First-principles data

| Compound | System | Method | Remark | Result |
|---|---|---|---|---|
| pair of neutral Ti and Zn atoms in vacuum | lowest unrestricted SCF solution located | scalar-relativistic r2SCAN | - | net number of unpaired electrons at 0.5 Å 2; net number of unpaired electrons at 0.6 Å 4; net number of unpaired electrons at 0.7 Å 4; net number of unpaired electrons at 0.8 Å 4; net number of unpaired electrons at 0.9 Å 4; net number of unpaired electrons at 1 Å 4 |
| pair of neutral Sc and Tc atoms in vacuum | lowest unrestricted SCF solution located | scalar-relativistic ωB97M-V | unlike r2SCAN's | net number of unpaired electrons at 0.4 Å 2; net number of unpaired electrons at 1.6 Å 0.00 |
| pair of neutral Be and Sn atoms in vacuum | lowest unrestricted SCF solution located | scalar-relativistic r2SCAN | - | net number of unpaired electrons at 0.125 Å 0.00; net number of unpaired electrons at 0.15 Å 0.00; net number of unpaired electrons at 0.2 Å 0.00; net number of unpaired electrons at 0.25 Å 0.00; net number of unpaired electrons at 0.3 Å 0.00; net number of unpaired electrons at 0.35 Å 0.00 |
| pair of neutral V and W atoms in vacuum | lowest unrestricted SCF solution located | scalar-relativistic r2SCAN | spin-contaminated, so the true ground state's may differ | net number of unpaired electrons at 1.8 Å 1; net number of unpaired electrons at 2 Å 1 |
| pair of neutral Sb and W atoms in vacuum | lowest unrestricted SCF solution located | scalar-relativistic PBE0 | unlike r2SCAN's | net number of unpaired electrons at 0.4 Å 3 |
| pair of neutral Ca and Kr atoms in vacuum | lowest unrestricted SCF solution located | scalar-relativistic MP2 | less sure, as one determinant describes the pair poorly; unlike r2SCAN's | net number of unpaired electrons at 1.1 Å 2 |
| pair of neutral Ne and Ti atoms in vacuum | lowest unrestricted SCF solution located | scalar-relativistic CCSD(T) | unlike r2SCAN's | net number of unpaired electrons at 0.125 Å 0.00; net number of unpaired electrons at 0.15 Å 0.00; net number of unpaired electrons at 1.8 Å 2; net number of unpaired electrons at 2 Å 2; net number of unpaired electrons at 2.2 Å 2; net number of unpaired electrons at 2.4 Å 2 |
| pair of neutral Ar and K atoms in vacuum | lowest unrestricted SCF solution located | scalar-relativistic r2SCAN | spin-contaminated, so the true ground state's may differ | net number of unpaired electrons at 0.15 Å 1; net number of unpaired electrons at 0.7 Å 1; net number of unpaired electrons at 1 Å 1 |
| an isolated pair of neutral As and Sb atoms | lowest electronic state found, spin-unrestricted | scalar-relativistic Hartree-Fock | unlike r2SCAN's | net number of unpaired electrons at 0.3 Å 2 |
| pair of neutral Na and Cl atoms in vacuum | lowest unrestricted SCF solution located | scalar-relativistic r2SCAN | - | net number of unpaired electrons at 0.35 Å 4; net number of unpaired electrons at 0.4 Å 4; net number of unpaired electrons at 0.45 Å 2; net number of unpaired electrons at 0.5 Å 0.00; net number of unpaired electrons at 0.6 Å 0.00; net number of unpaired electrons at 0.7 Å 0.00 |
| pair of neutral B and Cs atoms in vacuum | lowest unrestricted SCF solution located | scalar-relativistic r2SCAN | - | net number of unpaired electrons at 1.3 Å 2; net number of unpaired electrons at 1.4 Å 2; net number of unpaired electrons at 1.5 Å 2; net number of unpaired electrons at 1.6 Å 2; net number of unpaired electrons at 1.8 Å 2; net number of unpaired electrons at 2 Å 2 |
| pair of neutral Ar and Ta atoms in vacuum | lowest unrestricted SCF solution located | scalar-relativistic Hartree-Fock | unlike r2SCAN's | net number of unpaired electrons at 2.8 Å 5 |
| pair of neutral Zn and Ga atoms in vacuum | lowest unrestricted SCF solution located | scalar-relativistic r2SCAN | - | net number of unpaired electrons at 2 Å 1; net number of unpaired electrons at 2.2 Å 1; net number of unpaired electrons at 2.4 Å 1 |
| pair of neutral Mo and Pt atoms in vacuum | lowest unrestricted SCF solution located | scalar-relativistic ωB97M-V | unlike r2SCAN's | net number of unpaired electrons at 1.3 Å 2 |
| pair of neutral La and Bi atoms in vacuum | lowest unrestricted SCF solution located | scalar-relativistic r2SCAN | spin-contaminated, so the true ground state's may differ | net number of unpaired electrons at 0.7 Å 2 |
| an isolated pair of neutral Ne and Hg atoms | lowest electronic state found, spin-unrestricted | scalar-relativistic Hartree-Fock | unlike r2SCAN's | net number of unpaired electrons at 1.2 Å 2 |